* B2NSb, isolated sheet: PBEsol ionization potential (IP) 4.52 eV
* NaScAsH (space group P6_3mc, #186): PBEsol bulk modulus B 44 GPa